DFT results

Calculations on Zr15VO32 [P1, No. 1] with r2SCAN, with HSE06's ε∞ yield a max. k_t² of 0.3 %, a maximum longitudinal piezoelectric voltage coefficient of 10.6 mV m/N, a maximum piezoelectric energy-harvesting FOM (e31,f)²/(ε_0ε_r) of 0.6 GPa and a max. thickness-shear k² of 0.5 %.
With r2SCAN+rVV10, we obtain for wurtzite GaN [P63mc] a max. k_t² of 1.7 %, a maximum longitudinal piezoelectric strain coefficient of 2.7 pC/N, a maximum longitudinal piezoelectric stress coefficient of 0.81 C m⁻², a largest transverse piezoelectric stress coefficient e31,f of a film clamped in plane of 0.65 C m⁻², a maximum longitudinal piezoelectric voltage coefficient of 28.2 mV m/N and a maximum piezoelectric energy-harvesting FOM (e31,f)²/(ε_0ε_r) of 4.5 GPa.
With r2SCAN, with HSE06's ε∞, we obtain for Gd3GaO6 [Cmc21, No. 36] a max. k_t² of 0.2 %, a maximum longitudinal piezoelectric voltage coefficient of 18.7 mV m/N, a maximum piezoelectric energy-harvesting FOM (e31,f)²/(ε_0ε_r) of 0.9 GPa and a max. thickness-shear k² of 1.3 %.
Calculations on CdAlAsSe [R3m, No. 160] with DFT (r2SCAN) yield a max. k_t² of 0.3 %, a maximum longitudinal piezoelectric strain coefficient of 2.0 pC/N, a maximum longitudinal piezoelectric stress coefficient of 0.20 C m⁻², a largest transverse piezoelectric stress coefficient e31,f of a film clamped in plane of 0.08 C m⁻², a maximum longitudinal piezoelectric voltage coefficient of 21.0 mV m/N and a maximum piezoelectric energy-harvesting FOM (e31,f)²/(ε_0ε_r) of 0.1 GPa.
Calculations on Be3Si9B36C [R3m, No. 160] with DFT (r2SCAN) yield a max. k_t² of 0.2 %, a maximum longitudinal piezoelectric strain coefficient of 0.9 pC/N, a maximum longitudinal piezoelectric stress coefficient of 0.26 C m⁻², a largest transverse piezoelectric stress coefficient e31,f of a film clamped in plane of 0.13 C m⁻², a maximum longitudinal piezoelectric voltage coefficient of 8.6 mV m/N and a maximum piezoelectric energy-harvesting FOM (e31,f)²/(ε_0ε_r) of 0.2 GPa.
With DFT (r2SCAN), we obtain for C-type GaP3O9 a max. k_t² of 0.0 %, a maximum longitudinal piezoelectric strain coefficient of 0.5 pC/N, a maximum longitudinal piezoelectric stress coefficient of 0.04 C m⁻², a largest transverse piezoelectric stress coefficient e31,f of a film clamped in plane of 0.05 C m⁻², a maximum longitudinal piezoelectric voltage coefficient of 8.7 mV m/N and a maximum piezoelectric energy-harvesting FOM (e31,f)²/(ε_0ε_r) of 0.0 GPa.
Calculations on La3FeO6 [Cmc21, No. 36] with r2SCAN+U, with HSE06's ε∞ yield a max. k_t² of 0.0 %, a maximum longitudinal piezoelectric voltage coefficient of 11.0 mV m/N, a maximum piezoelectric energy-harvesting FOM (e31,f)²/(ε_0ε_r) of 0.7 GPa and a max. thickness-shear k² of 0.5 %.
Calculations on Gd3AlS6 [Cmc21, No. 36] with r2SCAN, with HSE06's ε∞ yield a max. k_t² of 0.1 %, a maximum longitudinal piezoelectric voltage coefficient of 10.4 mV m/N, a maximum piezoelectric energy-harvesting FOM (e31,f)²/(ε_0ε_r) of 0.4 GPa and a max. thickness-shear k² of 0.2 %.
Calculations on Ga3SiCN3 [Pm, No. 6] with DFT (r2SCAN) yield a max. k_t² of 1.1 %, a maximum longitudinal piezoelectric strain coefficient of 1.9 pC/N, a maximum longitudinal piezoelectric stress coefficient of 0.70 C m⁻², a largest transverse piezoelectric stress coefficient e31,f of a film clamped in plane of 0.48 C m⁻², a maximum longitudinal piezoelectric voltage coefficient of 19.8 mV m/N and a maximum piezoelectric energy-harvesting FOM (e31,f)²/(ε_0ε_r) of 2.6 GPa.
Calculations on zinc-blende ZnSe [F-43m, No. 216] with DFT (r2SCAN) yield a max. k_t² of 0.0 %, a maximum longitudinal piezoelectric strain coefficient of 0.1 pC/N, a maximum longitudinal piezoelectric stress coefficient of 0.00 C m⁻², a largest transverse piezoelectric stress coefficient e31,f of a film clamped in plane of 0.00 C m⁻², a maximum longitudinal piezoelectric voltage coefficient of 0.6 mV m/N and a maximum piezoelectric energy-harvesting FOM (e31,f)²/(ε_0ε_r) of 0.0 GPa.
With a symmetry test for piezoelectricity, we obtain for NiV2Te2O10 [P-1, No. 2] a max. k_t² of 0.0 %, a maximum longitudinal piezoelectric strain coefficient of 0.0 pC/N, a magnitude of d33 along [001] of 0.0 pC/N, a maximum longitudinal piezoelectric stress coefficient of 0.00 C m⁻², a largest transverse piezoelectric stress coefficient e31,f of a film clamped in plane of 0.00 C m⁻² and a maximum longitudinal piezoelectric voltage coefficient of 0.0 mV m/N.